Simulation summary

ordered Ba₀.₅Sr₀.₅HfO₃ (Imm2) was studied in PBEsol, where its calculated minimum vertical band gap equals 3.923 eV.